Calculated properties

At the r2SCAN+rVV10 level, Pb₂Sb [P3̄m1] (treated as non-magnetic) shows an energy of formation of 0.02 eV/atom.
At the r²SCAN level, LaCoC [P42/mmc] shows a volume of 17.6 Å³/atom.